DFT results

Calculations on LaNi4Sn12 (space group Im-3) with DFT (r2SCAN) yield a field gradient Vzz (La) of 0.00 ×10²¹ V/m², a field gradient Vzz (Ni) of 0.38 ×10²¹ V/m², a field gradient's asymmetry (Ni) of 0.00, a quadrupole coupling size (Ni) of 1.50 MHz, a highest NQR line (Ni) of 0.752 MHz and a field gradient Vzz (Sn) of 13.3 ×10²¹ V/m².

Calculations on NaBaCrF6 (space group P312) with r²SCAN+U yield a field gradient Vzz (Na) of 0.75 ×10²¹ V/m², a field gradient's asymmetry (Na) of 0.00, a quadrupole coupling size (Na) of 1.88 MHz, a highest NQR line (Na) of 0.940 MHz, a field gradient Vzz (Ba) of -5.38 ×10²¹ V/m² and a field gradient's asymmetry (Ba) of 0.00.

With DFT (r2SCAN), we obtain for Ba3InZr2O9 (space group P-3m1) a field gradient Vzz (In) of -0.39 ×10²¹ V/m², a field gradient's asymmetry (In) of 0.00, a quadrupole coupling size (In) of 7.19 MHz, a highest NQR line (In) of 1.20 MHz, a field gradient Vzz (Zr) of 0.05 ×10²¹ V/m² and a field gradient's asymmetry (Zr) of 0.00.

With DFT (r2SCAN), we obtain for RuAgP (space group P4/nmm) a field gradient Vzz (P) of -2.07 ×10²¹ V/m² and a field gradient's asymmetry (P) of 0.00.

Calculations on LaNiPN (space group P4/nmm) with DFT (r2SCAN) yield a field gradient Vzz (La) of -5.58 ×10²¹ V/m², a field gradient's asymmetry (La) of 0.00, a quadrupole coupling size (La) of 27.8 MHz, a highest NQR line (La) of 5.96 MHz, a field gradient Vzz (Ni) of -0.47 ×10²¹ V/m² and a field gradient's asymmetry (Ni) of 0.00.

Calculations on ScAg2Zn10 (space group Fmmm) with DFT (r2SCAN) yield a field gradient Vzz (Sc) of 0.62 ×10²¹ V/m², a field gradient's asymmetry (Sc) of 0.04, a quadrupole coupling size (Sc) of 3.29 MHz, a highest NQR line (Sc) of 0.704 MHz, a field gradient Vzz (Ag) of 5.39 ×10²¹ V/m² and a field gradient's asymmetry (Ag) of 0.68.

Calculations on AgGa5Bi (space group P4/mmm) with DFT (r2SCAN) yield a field gradient Vzz (Ag) of -1.13 ×10²¹ V/m², a field gradient's asymmetry (Ag) of 0.00, a field gradient Vzz (Bi) of 20.1 ×10²¹ V/m², a field gradient's asymmetry (Bi) of 0.00, a quadrupole coupling size (Bi) of 206 MHz and a highest NQR line (Bi) of 34.3 MHz.

With r²SCAN+U+rVV10, we obtain for Tl2Ni(SeO3)2 (space group C2/m) a field gradient Vzz (Tl) of -17.6 ×10²¹ V/m², a field gradient's asymmetry (Tl) of 0.21, a field gradient Vzz (Ni) of 22.0 ×10²¹ V/m², a field gradient's asymmetry (Ni) of 0.07, a quadrupole coupling size (Ni) of 86.3 MHz and a highest NQR line (Ni) of 43.2 MHz.

Calculations on Hf4AgIn (space group Cmmm) with DFT (r2SCAN) yield a field gradient Vzz (Ag) of -9.60 ×10²¹ V/m², a field gradient's asymmetry (Ag) of 0.01, a field gradient Vzz (In) of -13.2 ×10²¹ V/m², a field gradient's asymmetry (In) of 0.02, a quadrupole coupling size (In) of 247 MHz and a highest NQR line (In) of 41.2 MHz.

With DFT (r2SCAN), we obtain for Y2Co5Ge4 (space group Fmmm) a field gradient Vzz (Y) of 2.24 ×10²¹ V/m², a field gradient's asymmetry (Y) of 0.13, a field gradient Vzz (Ge) of 12.2 ×10²¹ V/m², a field gradient's asymmetry (Ge) of 0.70, a quadrupole coupling size (Ge) of 57.7 MHz and a highest NQR line (Ge) of 9.23 MHz.

With DFT (r2SCAN), we obtain for Ba5La (space group P2/m) a field gradient Vzz (La) of 2.09 ×10²¹ V/m², a field gradient's asymmetry (La) of 0.71, a quadrupole coupling size (La) of 10.4 MHz and a highest NQR line (La) of 2.12 MHz.

With r²SCAN+rVV10, we obtain for TaSiSe (space group P4/nmm) a field gradient Vzz (Ta) of -0.95 ×10²¹ V/m², a field gradient's asymmetry (Ta) of 0.00, a quadrupole coupling size (Ta) of 73.0 MHz, a highest NQR line (Ta) of 15.6 MHz, a field gradient Vzz (Si) of -3.82 ×10²¹ V/m² and a field gradient's asymmetry (Si) of 0.00.

With DFT (r2SCAN), we obtain for Zr5Co2Ga (space group I4/mcm) a field gradient Vzz (Co) of 4.08 ×10²¹ V/m², a field gradient's asymmetry (Co) of 0.71, a quadrupole coupling size (Co) of 41.5 MHz, a highest NQR line (Co) of 8.42 MHz, a field gradient Vzz (Ga) of -5.38 ×10²¹ V/m² and a field gradient's asymmetry (Ga) of 0.01.

With DFT (r2SCAN), we obtain for AcNiSn2 (space group Cmcm) a field gradient Vzz (Ac) of 8.10 ×10²¹ V/m², a field gradient's asymmetry (Ac) of 0.92, a field gradient Vzz (Ni) of -1.42 ×10²¹ V/m², a field gradient's asymmetry (Ni) of 0.36, a quadrupole coupling size (Ni) of 5.56 MHz and a highest NQR line (Ni) of 2.84 MHz.

With r²SCAN+rVV10, we obtain for Ba4AuSe3 (space group Pm-3m) a field gradient Vzz (Au) of 0.00 ×10²¹ V/m², a field gradient Vzz (Se) of -0.36 ×10²¹ V/m² and a field gradient's asymmetry (Se) of 0.00.

With DFT (r2SCAN), we obtain for Sr2In7 (space group P-3m1) a field gradient Vzz (Sr) of 0.89 ×10²¹ V/m², a field gradient's asymmetry (Sr) of 0.00, a quadrupole coupling size (Sr) of 6.56 MHz and a highest NQR line (Sr) of 1.09 MHz.